Relaxed structures from a DFT study of Be on B's site next to a vacancy of N in BN (F-43m)

They can include metastable forms, forms that only their symmetry keeps from distorting, and reference structures, such as a clean host or a free molecule. Many lattices were held, and may come from another functional. Learned potentials proposed many of the starting structures, and made any amorphous part.

A supercell with the defect (107 B, 1 Be and 107 N atoms), relaxed in r2SCAN:
215
Lattice="0 10.8294 0 -10.8294 0 0 0 0 10.8294" pbc="T T T"
B -7.224 0 0
B -9.032 1.797 0.016
B -5.415 1.804 0
B -7.22 3.61 0.003
B 0 3.606 0
B -9.026 5.414 0
B -1.804 5.412 -0.001
B -0.002 7.22 0.002
B -5.417 9.025 -0.001
B -3.609 10.827 0.002
Be -0.01 10.819 0.01
N -6.316 0.902 0.904
N -2.696 0.887 0.901
N -8.115 2.714 0.906
N -4.51 2.705 0.903
N -0.902 2.707 0.902
N -9.927 4.513 0.904
N -6.315 4.515 0.903
N -2.708 4.513 0.902
N -8.124 6.319 0.903
N -4.51 6.32 0.902
N -0.903 6.318 0.903
N -9.942 8.134 0.901
N -6.316 8.122 0.902
N -2.697 8.132 0.903
N -8.122 9.927 0.902
N -4.512 9.926 0.903
N -9.897 0.932 0.955
B -9.024 0.018 1.801
B -5.417 0 1.804
B -1.842 0.029 1.842
B -10.811 1.806 1.8
B -7.219 1.807 1.807
B -3.611 1.807 1.808
B -9.023 3.61 1.807
B -5.414 3.611 1.806
B -1.801 3.608 1.801
B -7.219 5.415 1.806
B -3.608 5.415 1.803
B 0.001 5.412 1.804
B -9.022 7.218 1.809
B -5.414 7.221 1.803
B -1.802 7.217 1.802
B -10.8 8.987 1.843
B -7.222 9.029 1.801
B -3.612 9.027 1.802
N -8.113 0.902 2.719
N -4.511 0.902 2.708
N -0.901 0.887 2.695
N -9.927 2.717 2.719
N -6.315 2.709 2.71
N -2.706 2.705 2.706
N -8.12 4.515 2.71
N -4.51 4.514 2.707
N -0.903 4.513 2.707
N -9.927 6.319 2.708
N -6.316 6.319 2.707
N -2.705 6.321 2.705
N -8.124 8.123 2.706
N -4.508 8.124 2.705
N -0.904 8.132 2.697
N -9.942 9.928 2.696
N -6.316 9.927 2.707
N -2.697 9.926 2.697
B -7.218 0.003 3.611
B -3.614 0.006 3.614
B -9.023 1.807 3.611
B -5.416 1.807 3.612
B -1.809 1.807 3.611
B -10.827 3.612 3.611
B -7.219 3.61 3.611
B -3.61 3.611 3.61
B -9.023 5.413 3.612
B -5.414 5.415 3.61
B -1.804 5.415 3.608
B -10.824 7.215 3.614
B -7.218 7.22 3.61
B -3.608 7.221 3.608
B -9.022 9.021 3.611
B -5.414 9.026 3.608
B -1.802 9.027 3.612
B -0.002 10.827 3.609
N -9.929 0.9 4.509
N -6.315 0.902 4.514
N -2.708 0.902 4.51
N -8.121 2.708 4.515
N -4.512 2.708 4.512
N -0.903 2.705 4.51
N -9.927 4.514 4.514
N -6.316 4.513 4.513
N -2.707 4.514 4.51
N -8.121 6.317 4.512
N -4.511 6.319 4.511
N -0.902 6.32 4.509
N -9.927 8.121 4.511
N -6.315 8.122 4.51
N -2.705 8.124 4.508
N -8.124 9.926 4.51
N -4.509 9.927 4.509
N -0.903 9.926 4.511
B -9.026 -0.001 5.415
B -5.415 0.001 5.415
B -1.804 0 5.417
B -7.221 1.805 5.417
B -3.612 1.807 5.416
B -0.001 1.804 5.415
B -9.025 3.609 5.417
B -5.416 3.61 5.415
B -1.806 3.611 5.414
B -10.828 5.415 5.415
B -7.219 5.414 5.415
B -3.61 5.415 5.414
B -9.023 7.217 5.416
B -5.414 7.22 5.414
B -1.804 7.221 5.414
B -7.219 9.023 5.414
B -3.608 9.026 5.414
B 0.001 9.025 5.417
N -8.123 0.901 6.317
N -4.515 0.902 6.315
N -0.904 0.902 6.316
N -9.929 2.706 6.317
N -6.318 2.707 6.318
N -2.71 2.709 6.314
N -8.122 4.511 6.318
N -4.513 4.513 6.316
N -0.903 4.515 6.314
N -9.927 6.315 6.315
N -6.316 6.317 6.316
N -2.707 6.319 6.315
N -8.12 8.12 6.314
N -4.51 8.122 6.315
N -0.903 8.122 6.316
N -9.927 9.925 6.316
N -6.315 9.926 6.314
N -2.708 9.927 6.316
B -3.611 0.003 7.217
B 0 0 7.224
B -9.029 1.801 7.225
B -5.417 1.805 7.22
B -1.807 1.807 7.219
B -7.222 3.608 7.221
B -3.612 3.61 7.219
B -0.003 3.61 7.219
B -9.025 5.412 7.22
B -5.416 5.414 7.219
B -1.806 5.415 7.218
B -10.827 7.218 7.217
B -7.219 7.218 7.219
B -3.61 7.22 7.218
B -9.023 9.022 7.219
B -5.414 9.023 7.219
B -1.801 9.029 7.222
B -7.22 10.826 7.219
N -9.931 0.898 8.125
N -6.317 0.901 8.123
N -2.719 0.902 8.113
N -8.124 2.705 8.124
N -4.515 2.708 8.121
N -0.906 2.714 8.115
N -9.929 4.512 8.123
N -6.318 4.511 8.122
N -2.71 4.515 8.12
N -8.121 6.314 8.121
N -4.512 6.317 8.121
N -0.903 6.319 8.124
N -9.927 8.11 8.113
N -6.315 8.12 8.12
N -2.706 8.123 8.124
N -8.115 9.923 8.115
N -4.51 9.926 8.124
N -0.902 9.928 8.122
B -5.415 -0.001 9.026
B -1.801 0.018 9.023
B -7.225 1.801 9.029
B -3.611 1.807 9.022
B -0.016 1.797 9.032
B -9.029 3.604 9.029
B -5.417 3.609 9.024
B -1.807 3.61 9.022
B -7.221 5.412 9.024
B -3.612 5.413 9.022
B -0.001 5.414 9.026
B -9.023 7.218 9.022
B -5.416 7.217 9.022
B -1.809 7.218 9.022
B -10.811 9.029 9.023
B -7.219 9.022 9.022
B -3.611 9.021 9.022
B -9.032 10.813 9.032
N -8.125 0.898 9.931
N -4.51 0.9 9.929
N -0.955 0.932 9.897
N -9.931 2.704 9.931
N -6.317 2.706 9.928
N -2.719 2.717 9.927
N -8.123 4.512 9.928
N -4.515 4.514 9.927
N -0.904 4.513 9.927
N -9.929 6.32 9.929
N -6.315 6.315 9.927
N -2.708 6.319 9.927
N -8.113 8.11 9.927
N -4.511 8.121 9.927
N -0.901 8.134 9.941
N -9.897 9.874 9.897
N -6.316 9.925 9.927
N -2.696 9.928 9.941
B -1.801 1.806 10.811
B -3.611 3.612 10.826
B -5.415 5.415 10.828
B -7.218 7.218 10.826
B -3.614 7.215 10.823
B -9.024 9.029 10.811
B -1.843 8.986 10.8
